## the reaction SiClI* → SiCl* + I* on Sc/Si-terminated ScSi(010) (axes c < a < b)
harmonic transition-state theory on r2SCAN+rVV10//rev-vdW-DF2 results
remark: the same calculation in rev-vdW-DF2 missed its lab check on barriers; a bond is so stretched that an adsorbate may be little more than its pieces
log10 of the backward rate constant in s⁻¹ (300 °C, per site at unit coverages): -3.7

## CO adsorption on SH- and H-covered Ge(100)-2×1, one SH and one H per dimer, all SH on the same side of the row, adsorbed without dissociation, 0.78/nm²
r2SCAN+rVV10 results
deformation energy of the surface: 0.02 eV
deformation energy of the adsorbate: 0.00 eV
interaction energy of the deformed adsorbate and surface: -0.16 eV
nonlocal dispersion term of the adsorption energy: -0.10 eV
zero-point energy change on adsorption: 0.03 eV
highest harmonic wavenumber of the adsorbate: 2179 cm-1

## amorphous oxide with a metal composition of In:Ga:Zn = 2:3:1, O atom (bonded to 1 In, 1 Ga and 1 Zn; 2.69 Å from the defect) at interstitial H (charge -1; as a hydroxyl; nearest metals Zn at 2.4 Å, In at 2.5 Å, In at 2.5 Å, Ga at 2.7 Å and Ga at 2.7 Å)
r²SCAN results
remark: not checked against measurements; a learned potential made the glass; metals trap two of the electrons, and in HSE06 such forms are almost never as stable as charge +1; without the cell's charged background, about 0.2 eV higher per unit of positive charge; with the core hole its sign may differ
initial-state O 1s binding-energy shift (relative to its element's mean in the defect-free film): -0.50 eV
initial-state O 1s binding-energy shift (relative to the same atom without the defect): -0.05 eV

## reaction HCOOH* → HCO* + OH* on Ru(0001) precovered with 1.9 (MeCp) per nm², periodic surface cell of 1.59 square nanometres
RPBE//rev-vdW-DF2 results
remark: any barrier to entering the layer is left out
energy of the transition state relative to the gas-phase reactant: 0.49 eV

## excess sulfur atom in a-Ta2N, mean across supercells
r2SCAN on a learned potential's geometries results
remark: a learned potential made the glass; too high, as those sites weren't relaxed in DFT
median energy of its other sites above the most stable: 3.36 eV

## amorphous InGaZnO4 of low density (5.53 g/cm³), O atom (bonded to 1 In, 1 Ga and 2 Zn; 3.07 Å from the defect) at an O vacancy with one H 2.2 Å away (charge -1; as H on metal; the missing O was bonded to 2 In and 1 Ga; the metals nearest to the vacant site are In at 1.4 Å, In at 1.9 Å, Ga at 2.9 Å, Zn at 3.0 Å and Ga at 3.1 Å)
HSE06 on r2SCAN geometries results
remark: such values missed their lab check; a learned potential made the glass; it may ionize in a larger cell; metals trap two of the electrons, and in HSE06 such forms are almost never as stable as charge +1
quadrupole coupling C_Q of ¹⁷O: -2.92 MHz

## amorphous In-Ga-Zn oxide (In:Ga:Zn = 1:2:1), Ga atom (bonded to 4 O; 2.40 Å from the defect) at an O vacancy holding two H (charge +2; as one H on metal and a hydroxyl; the missing O was bonded to 1 In, 1 Ga and 1 Zn; nearest metals Zn at 1.9 Å, Ga at 2.1 Å, In at 2.9 Å, Ga at 3.3 Å and Ga at 3.3 Å)
LAK on r2SCAN geometries results
remark: such values missed their lab check; a learned potential made the glass
quadrupole coupling C_Q of ⁷¹Ga: 29.1 MHz

## Zn on Ga's site near the interface of Al2O3 on cation-terminated In0.5Ga0.5As(001), 3.4 Å into the In0.5Ga0.5As from interface 1, the upper cation-terminated (001) face of In0.5Ga0.5As against Al2O3
HSE06 results
remark: one site in one model; one charge is only metastable; this method missed its lab check
transition level above valence band of In0.5Ga0.5As (+1/-1): -0.15 eV

## clean (10-10) surface of AlN, C atom (in C4H10Al; bonded to 3 H and C; C-C 1.54 Å) of reacted AlEt3 (split into C4H10Al (on Al and N) and C2H5 (on Al)), 1.08 nm⁻² coverage
r2SCAN+rVV10 results
remark: other products may be lower
shortest bond length C-H: 1.09 Å
longest bond length C-H: 1.11 Å
height above the adsorbate-free surface's top heavy atom: 2.5 Å

## β-Si3N4, Rh at the Si position (Rh(Si)), net charge +1 e
PBEsol (partly with r2SCAN force constants) + T-matrix results
remark: not checked against measurements; the defect's scattering is probably a little low; a charged defect's resonance can depend on the cell's size; this method makes the pure crystal's conductivity far too high
lowest resonant phonon-scattering frequency (sharp or broad, from the scattering phase shifts): 3.4 THz

## CoSi in P213, No. 198, B20 structure, tension along [110], transverse stresses relaxed
r²SCAN results
remark: not checked against measurements
engineering tensile strain at the peak stress: 13.2 %

## the aqueous cleavage of the Si-Ge bond of SiH2(GeH3)-GeH3 (a cluster model of SiGe) by HF2⁻, 4 further explicit waters, etchant at 1 mol/L, associative path
ωB97M-V/SMD//B3LYP-D4 results
remark: this method missed its lab check; ωB97M-V's barriers for Ge and SiGe are far above those from measured etch rates
Gibbs energy barrier at 25 °C (largest rise from the reactants or any minimum reached first): 80.6 kJ/mol
log10 of the Eyring rate per bond in s⁻¹ (25 °C, 1 mol/L of etchant): -1.3
log10 of the second-order Eyring rate constant per bond in L mol⁻¹ s⁻¹ (25 °C, dilute limit): -1.3

## amorphous In-Ga oxide (In:Ga = 1:5), Ga atom (bonded to 5 O; 2.81 Å from the defect) at an O vacancy holding one H (charge -1; as H on metal; the missing O was bonded to 4 Ga; nearest metals Ga at 1.4 Å, Ga at 1.8 Å, Ga at 2.3 Å, Ga at 2.5 Å and Ga at 3.3 Å)
r²SCAN results
remark: not checked against measurements; a learned potential made the glass; it may ionize in a larger cell; metals trap two of the electrons, and in HSE06 such forms are almost never as stable as charge +1; without the cell's charged background, about 0.2 eV higher per unit of positive charge; with the core hole its sign may differ
initial-state Ga 1s binding-energy shift (relative to its element's mean in the defect-free film): -0.09 eV
initial-state Ga 1s binding-energy shift (relative to the same atom without the defect): 0.04 eV

## clean (110) surface of InP, etch step (*Br)(*P)InBr2 → the surface without it + InBr3(g) (InBr3 leaving; once the site has reacted with 3 Br2), in-plane supercell area: 1.47 nm2
HSE06-D3(BJ)//r2SCAN+rVV10 results
remark: not checked against measurements
reaction energy (to the separated products): 1.78 eV
desorption energy of the gaseous product: 2.28 eV

## tetragonal TiSrO3 in I4/mcm, No. 140, Co at the Ti position (Co(Ti)), charge -2, spin 3/2, about Ci symmetry, nucleus: Co with 6 O at 2.05 Å, part of the defect and with the most spin
PBEsol on HSE06 geometries results
remark: not checked against measurements; some of the distortion may be the host's own
quadrupole coupling eQVzz/h of ⁵⁹Co: 124 MHz

## indium zinc oxide (amorphous, 1 In per 2 Zn), O atom (bonded to 3 In and 1 Zn; to 2 In and 2 Zn without the defect; 3.67 Å from the defect) at interstitial H (charge -1; as a hydroxyl; nearest metals Zn at 2.4 Å, Zn at 2.5 Å, Zn at 2.5 Å, Zn at 2.5 Å and In at 3.1 Å)
HSE06 on r2SCAN geometries results
remark: such values missed their lab check; a learned potential made the glass; it may ionize in a larger cell; metals trap two of the electrons, and in HSE06 such forms are almost never as stable as charge +1; includes a lasting rearrangement of the glass
quadrupole coupling C_Q of ¹⁷O: -1.79 MHz